Formula & Case & Functional & Remark & Result \\
\hline
step Al(acac)I2_ads → AlI$_2$_ads + acac_ads on the Al/Rh-terminated RhAl(110) slab & acac: acetylacetonate & r2SCAN+rVV10//rev-vdW-DF2 & this method puts whole depositions too far uphill; an adsorbate has partly split; a pose with a barely broken bond is lower & reaction energy (each species adsorbed separately) 1.81 eV \\
aqueous Sc(OH)$_2$(H$_2$O)-OSc(OH)$_2$(H$_2$O) + HCl reaction (Sc–O cleavage, Sc$_2$O$_3$ cluster model) & 3 more waters included explicitly, 1 mol dm⁻³ etchant with its components already associated, metal first takes up the new ligand & ωB97M-V/C-PCM//B3LYP-D4 & this method missed its lab check; the change with temperature is unreliable; the metal has fewer neighbors than in many solids, so may react far more easily than its film; the metal may hold too few waters; ωB97M-V's barriers on metals are below measured ones; forms with a further bridge, which can be much lower, were left out & log10 of the Eyring rate per bond in s⁻¹ (80 °C, 1 mol/L of preassociated etchant) 0.3 \\
vacancy of oxygen at the 180-degree domain wall on (100) in polar orthorhombic (Pca21) ZrO$_2$ & with the tetragonal pattern reversed and the polar layers in register, charge +2, defect at (0.25, 0.25, 0.25) of the non-polar parent's cell, 4-fold O site, one defect per 51 Å² of wall & r2SCAN+rVV10 & not checked against measurements; the wall slides freely from some places; uncorrected for its images' field, which can attract the wall & binding energy to the wall (positive if they attract) 0.313 eV \\
calcium and silicon co-doped AlN, hexagonal BN-like polymorph with planarity enforced, 8.33% and 8.33% of cation sites respectively & lattice-matched in plane to wurtzite (0001), biaxially strained by +1%, one SQS supercell (Al$_{40}$Ca$_4$Si$_4$N$_{48}$) & r2SCAN+rVV10 & - & effective coordination number of N 3.5; mean bond length of N 1.848 Å \\
the gas-phase dissociative ionization e⁻ + Hacnac → CH3NHC(CH3)CHCO⁺ + CH3 + 2 e⁻ & parent molecule: 4-methylamino-3-penten-2-one & CCSD(T)//ωB97X-D3(BJ) & - & thermochemical threshold energy at 0 K 9.13 eV \\
wurtzite AlN in which Hf replaces 2.08% of the cations and C replaces 2.08% of the anions & relaxed lattice parameters and positions (zero stress), one Al$_{47}$HfCN$_{47}$ SQS, no configurational averaging & DFT (PBEsol) & - & longitudinal sound speed along c at open circuit 10.37 km/s \\
rock salt GaN with Dy on 8.33% of the cation sites & stress-free, one quasi-random Ga44Dy4N48 cell & HSE06 on r2SCAN+rVV10 geometries & not checked against measurements; 4f levels left out & highest filled level relative to the wurtzite phase's (aligned at the anions) 0.38 eV; lowest empty level relative to the wurtzite phase's (aligned at the anions) -1.00 eV \\
NH$_2$/H-terminated AlN(10-10), with one NH$_2$ per surface Al and one H per surface N & reaction N-H* + AlCl3 → N-AlCl2* + HCl (first ligand exchange), 0.93 nm² simulation cell & HSE06-D3(BJ)//r2SCAN+rVV10 & not checked against measurements & adsorption energy before reaction (negative if bound) -2.68 eV; reaction energy (from the separated reactants to the separated products) -1.19 eV; reaction energy (from the separated reactants to the separated products, at the best site found) -1.82 eV; reaction energy (from the separated reactants to the adsorbed products, before desorption) -2.47 eV; desorption energy of the gaseous product 1.27 eV \\